{"formula": "TaSi", "sg": "Cmmm", "xc": "optB88-vdW", "volume [Å^3/atom]": 16.0}
{"formula": "Nb6C5S", "sg": "P-31m", "xc": "r2SCAN meta-GGA", "E_form [eV per atom]": -0.57}
{"formula": "KLaZrTiO6", "sg": "F-43m", "xc": "QSGW", "theoretical band gap E_g [eV]": 4.77}
{"formula": "Mg3RuPd2Ge3", "sg": "P-62m", "xc": "HSE12s", "DOS near E_F (about ±0.2 eV) [states/eV per atom]": 0.357}
{"formula": "PbSO3", "sg": "P21/m", "case": "+1.2% shear strain between [010] and [100]", "xc": "HSE06@PBE", "theoretical minimum direct band gap [eV]": 4.362}
{"formula": "AgIn3As2Te2", "sg": "P-4m2", "case": "+2.25% [001]/[100] shear strain", "xc": "HSE06 hybrid DFT", "remark": "doubtful: the gap is so narrow that the bands may be crossed or inverted", "theoretical minimum direct band gap [eV]": 0.108}
{"formula": "Mn4Co3Al", "sg": "Immm", "xc": "DFT (PBEsol)", "E_form [eV per atom]": -0.02}
{"formula": "CaS2", "sg": "Pa-3", "xc": "vdW-DF-C09", "volume [Å^3/atom]": 23.7}
{"formula": "C10H4Cl2N2S", "sg": "P-1", "case": "at p = 6 GPa", "xc": "mTASK", "remark": "doubtful", "harmonic mean of the directional hole effective masses [m_0]": 1.032}
{"formula": "ordered Cs0.25Li0.75TaS3", "sg": "Im-3", "xc": "DFT (PBEsol)", "volume [Å^3/atom]": 19.4}
{"formula": "CsLuCl2Br2", "sg": "R3m", "case": "at p = 1.5 GPa", "xc": "AM05", "harmonic mean of the directional hole effective masses [m_0]": 1.683}
{"formula": "SrMnSeO6", "sg": "P312", "xc": "HSE06 hybrid DFT", "highest spin moment of any atom [μ_B]": 2.715}
{"formula": "Pb2Zn3Te5", "sg": "R3m", "case": "at p = 3 GPa", "xc": "DFT-LDA", "m_e* [m_0]": 0.59}
{"formula": "VMnIrRh", "sg": "Pmmm", "case": "+4.5% equibiaxial strain in (001), other strain components zero", "xc": "r2SCAN meta-GGA", "remark": "doubtful", "net spin moment [μB per atom]": 0.58}
{"formula": "Hf2TiBi", "sg": "Cmcm", "xc": "r2SCAN meta-GGA", "volume [Å^3/atom]": 22.3}
{"formula": "silicon", "xc": "PET-OMat-S (machine-learned potential)", "hardness (Vickers, empirical estimate) [GPa]": 9.032, "aggregate compressional wave velocity V_P [km s⁻¹]": 8.528, "speed of sound (shear waves, polycrystal) [km s⁻¹]": 5.118, "θ_D from the mean sound velocity [K]": 616.7, "measured": "microindentation hardness = 1150 kgf/mm², longitudinal speed of sound = 8.43 km/s (approximate, anisotropic), transverse speed of sound = 5.34 km/s, Debye temperature = 649 K (0 K, from elastic constants)"}